According to r2SCAN+rVV10, Ca3CdO4 (Cmmm) has a bulk modulus B0 of 127 GPa.
At the DFT-r2SCAN level, the (001) surface of Ba4ZnO (P4/nmm) shows a surface formation energy of 0.2 J/m2.
At the r2SCAN+rVV10 level, the (301̄) surface of I₃OPa (#12) shows a surface formation energy of 0.1 J/m2.
At the DFT-r2SCAN level, Ca₈In₂O₁₁ (#1) (non-spin-polarized) shows a ρ of 4.11 g/cm³ and an atomisation energy per atom of 5.36 eV per atom.
According to DFT-r2SCAN, SbTc (#198) has a net magnetic moment μ of 0.0 μ_B/atom.
At the r2SCAN+rVV10 level, AgRhS₂ (#160) shows a mean atomic volume of 18 Å3/atom.
At the r2SCAN+rVV10 level, CsS₅Se₄ (#2) shows a formation energy from the elements of -0.2 eV per atom.
According to r2SCAN+rVV10, Cl₈In₂Mn₃ (#166) has a maximum local magnetic moment of 4.42 μB, a saturation magnetisation μ_0M_s of 0.00 T and an energy of the lowest non-ferromagnetic order relative to the ferromagnetic state of -4 meV per magnetic atom.
At the r2SCAN+rVV10 level, Ag₂S₁₂W₅ (#3) shows a shear modulus of 19 GPa and a Young modulus of 49 GPa.
At the DFT-r2SCAN level, Be₂GaGe₂N₅ (#20) shows a mean atomic volume of 10 Å3/atom.
At the r2SCAN+rVV10 level, GeHf₂HgTe₂ (#194) shows a ρ of 9.28 g/cm³, a signed distance to the hull of all other phases (positive above) of 39 meV atom⁻¹, an atomisation energy per atom of 4.56 eV per atom and a total DOS at the Fermi energy of 0.21 per eV per atom.
At the DFT-r2SCAN level, KYHfS4 (Pmma) shows a net magnetic moment μ of 0.0 μ_B/atom.
At the DFT-r2SCAN level, the (100) surface of Cr₃MgN₄ (#11) shows a surface formation energy of 1.2 J/m2.
At the r2SCAN+rVV10 level, the (301) surface of KNa₂SbSe₃ (#198) shows a surface formation energy of 0.4 J/m2.
At the r2SCAN+rVV10 level, BrCaMgSb (#186) shows a net magnetic moment μ of 0.0 μ_B/atom.
At the DFT-r2SCAN level, CoNi6Ge (Fm-3m) shows a maximum local magnetic moment of 2.13 μB, a saturation magnetisation μ_0M_s of 0.67 T, an abs((N_↑ − N_↓)/(N_↑ + N_↓)) at EF of 66 % and an energy of the lowest non-ferromagnetic order relative to the ferromagnetic state of 26 meV per magnetic atom.
At the DFT-HSE06 level, NiO₁₀Si₄Sr (#130) shows a mean atomic volume of 14 Å3/atom.
At the DFT-r2SCAN level, LiMgNb₆O₁₁Sc (#156) shows a formation energy from the elements of -2.7 eV per atom.
At the DFT-r2SCAN level, AsLi₃ (#194) shows a ρ of 2.49 g/cm³ and an atomisation energy per atom of 2.72 eV per atom. Experiment gives AsLi3 (P63/mmc) a density of 2.42 g/cm³ (hexagonal, calculated from crystal structure).
According to the study of doping limits (r2SCAN+rVV10, against HSE06's band edges), Cs2NaAs (P63/mmc) has a p-type Fermi level limit above Ev of -0.07 eV and an n-type doping limit below the conduction band minimum of -0.63 eV.
According to DFT-r2SCAN, the (111) surface of Cu₂GeNi₂Zn₃ (#224) (non-spin-polarized) has a surface formation energy of 1.4 J/m2.
According to DFT-HSE06, Se₂Te₄W₃ (#15) has a calculated energy band gap of 1.3 eV.
According to DFT-HSE06, Al₂MgP₄Si (#31) has a calculated direct band gap of 2.70 eV.
At the r2SCAN+rVV10 level, CsSb₅Ti₂Zn (#65) shows a ρ of 5.84 g/cm³, a signed distance to the hull of all other phases (positive above) of 97 meV atom⁻¹, an atomisation energy per atom of 3.29 eV per atom and a total DOS at the Fermi energy of 0.45 per eV per atom.
According to DFT-HSE06, CuSe₇SiY₃ (#173) has a calculated energy band gap of 2.4 eV.
At the DFT-HSE06 level, C₄Cs₂N₄Ni (#12) shows a calculated energy band gap of 5.0 eV.
According to r2SCAN+rVV10, the (101) surface of BiNa₂Te₄Y (#10) has a surface formation energy of 0.5 J/m2.
At the r2SCAN+rVV10 level, the (100) surface of Sb₂Se₂Te (#62) shows a surface formation energy of 0.2 J/m2.
According to r2SCAN+rVV10, MgO₂Se₂Y₂ (#166) has a shear modulus of 61 GPa and a Young modulus of 153 GPa.
At the r2SCAN+rVV10 level, In4Se3S3 (I41md) shows a net magnetic moment μ of 0.0 μ_B/atom.
At the r2SCAN+rVV10 level, the (11̄1) surface of AgBi₁₅F₃₂O₈ (#1) shows a surface formation energy of 0.5 J/m2.
According to DFT-r2SCAN, CoCu₆Ni₈ (#164) has a calculated energy band gap of 0.0 eV.